First-principles data

[r2SCAN+SOC] Y3C2 in P-3m1, No. 164: density of electronic states g(E) within roughly 0.2 eV on either side of the Fermi level = 0.325 states/eV per atom
[AM05+U+SOC] PdSiSO2 in Pmma, at 4 GPa: density of electronic states g(E) within roughly 0.2 eV on either side of the Fermi level = 0.099 states/eV per atom
[HSE] CoAgTe4 in P2/m, at 0.5 GPa: density of electronic states g(E) within roughly 0.2 eV on either side of the Fermi level = 0.279 states/eV per atom
[r²SCAN] IrTi in Cmcm, No. 63, on the lattice of VIr: density of electronic states g(E) within roughly 0.2 eV on either side of the Fermi level = 0.725 states/eV per atom